Simulation summary

Compound, Symmetry, System, Theory, Remark, Energy of formation [eV]
Al3AsSb2, Cm, "neutral arsenic-on-antimony antisite, vs. pure elements, 30 atoms/cell", MACE-MPA-0 (machine-learned potential), -, -0.6
Zn2SSe, P3m1, "neutral Se vacancy (site 2 of 3), 36-atom cell, from the pure elements", PW91, doubtful: it includes the strain energy of another functional's geometry, 2.9